DFT results

With LAK on r2SCAN geometries, we obtain for a Ga atom (bonded to 5 O; 3.88 Å from the defect) at an O vacancy (charge +2; the missing O was bonded to 3 Ga; nearest metals Ga at 2.5 Å, Ga at 2.6 Å, Ga at 2.8 Å, Zn at 3.5 Å and Ga at 3.6 Å) in a-InGaZnO (In:Ga:Zn = 1:2:1) (remark: such values missed their lab check; a learned potential made the glass; includes a lasting rearrangement of the glass) a quadrupole coupling C_Q of ⁷¹Ga of -11.3 MHz.
With HSE06 on r2SCAN geometries, we obtain for a Zn atom (bonded to 4 O; 3.63 Å from the defect) at an O vacancy (charge +2; the missing O was bonded to 2 In and 1 Zn; nearest metals In at 2.3 Å, In at 2.4 Å, Zn at 2.8 Å, In at 2.8 Å and In at 3.1 Å) in a-InGaZnO (In:Ga:Zn = 2:1:2) (remark: such values missed their lab check; a learned potential made the glass; the sign means little, as η is near 1) a quadrupole coupling C_Q of ⁶⁷Zn of 25.8 MHz.
With PBE0-D3(BJ) on r2SCAN+rVV10 geometries, we obtain for the reaction Si-O + HBr → Si-Br + H-O of one molecule with one Si-O bond in organosilicate glass (SiCOH) with two methyl groups to three Si (modelled as Si27C18O45H54) (at one 1.65 Å bond picked for a low transition state, with the attacked Si bonded to 3 O and 1 C, and the leaving O to 2 Si at an angle of 127° to the bond) (remark: the glass is a bond-switching model) a calculated gap of the cell at Γ (before the molecule comes) of 7.88 eV, a calculated gap of the cell at Γ (with the molecule beside it, before it reacts) of 7.64 eV, a calculated gap of the cell at Γ (at the transition state) of 7.02 eV and a calculated gap of the cell at Γ (in the product) of 7.90 eV.
With r2SCAN+rVV10, we obtain for hexafluoroacetylacetone (enol) adsorbed on chlorinated rutile TiO2(110), with 2.6 terminal Cl and 2.6 bridging Cl per nm² (coverage 0.87 per nm², intact) a net Bader charge on the adsorbate of 0.00 e and a vacuum level shift on adsorption of -0.56 eV.
Calculations on the reaction MoO2Cl2 → MoOCl2* + O* at a full inhibitor layer of pyridine (bound by pyridine → pyridine*; 2.5 per nm²) on bare Ru(0001) (1.57 nm² cell, gas at 10 Pa) with transition-state theory on r2SCAN+rVV10 (remark: not checked against measurements; the product can fall back, so it assumes a further step that takes 1 s; with estimated vibrations) yield a log10 of the net rate per site in s⁻¹, ignoring competing reactions (250 °C) of -9.7, a log10 of the net rate per site in s⁻¹, ignoring competing reactions (400 °C) of -7.6 and a log10 of the net rate per site in s⁻¹, ignoring competing reactions (550 °C) of -6.2.
With r2SCAN+rVV10 on rev-vdW-DF2 geometries, we obtain for an ordered monolayer of the thiol C2H6S (R-SH → RS* + ½ H2, R = ethyl) on clean Co(0001) single-crystal surface (remark: this kind of calculation missed its lab check) a packing density with the lowest energy per molecule (out of 3.81, 4.76 and 5.44) of 3.81 molecules/nm².
With one-shot HSE06 on r2SCAN+rVV10 orbitals and geometries, we obtain for a free-standing (101) film of 4 cation layers cut from polar orthorhombic (Pca21) ZrO2 (polar axis c, bare) (remark: not checked against measurements) an energy of the crystal that it was cut from relative to the bulk monoclinic (P21/c) phase of 62.4 meV per cation.
With r2SCAN+rVV10, we obtain for the polar Pca2₁ phase of HfO2 with 3.12 cat.% Sr and compensating vacancies on 1.56% of O sites ((001) film at -2% biaxial strain, one quasi-random Hf31SrO63 cell, uniform polarization reversal with the polar and spacer layers swapping roles) a mean travel of the anions relative to the cations of 0.567 Å and an effective charge of an anion over its travel of -2.02 e.
With ωB97M-V//ωB97X-D3(BJ), we obtain for loss of Cl⁻ from gaseous LaCl⁻ leaving a neutral La atom (remark: not checked against measurements; includes a large, rough spin-orbit shift; an atom's spin-orbit lowering may be too small) a dissociation energy at 0 K of 2.42 eV.
Calculations on pseudomorphic copper on iridium (110) (3 monolayers) with r2SCAN+rVV10 yield a work function of 4.58 eV, a shortest distance from the first layer to substrate Ir of 2.59 Å, a Bader charge per atom of the first layer of 0.21 e, a magnitude of the top layer's Hirshfeld spin moment per atom of 0.00 μB and a top layer's d-band centre relative to the Fermi level of -2.18 eV.
Calculations on the gas-phase dissociation Os(OH)3 → Os(OH)2 + OH with ωB97M-V//ωB97X-D3(BJ) (remark: not checked against measurements; includes a large, rough spin-orbit shift; a ground state's spin is unsure) yield a bond dissociation energy at 0 K of 3.40 eV.
With transition-state theory with Eckart tunneling on CCSD(T)//ωB97X-D3(BJ), we obtain for the insertion SiHCl3(g) + SiF2(g) → SiHF2SiCl3(g) (remark: the same calculation in ωB97M-V missed its lab check on rates; may be far slower at low pressure) a log10 of the rate constant in cm³ molecule⁻¹ s⁻¹ (100 °C, high-pressure limit) of -32.0, a log10 of the rate constant in cm³ molecule⁻¹ s⁻¹ (200 °C, high-pressure limit) of -28.3, a log10 of the rate constant in cm³ molecule⁻¹ s⁻¹ (300 °C, high-pressure limit) of -25.8 and a log10 of the rate constant in cm³ molecule⁻¹ s⁻¹ (400 °C, high-pressure limit) of -24.1.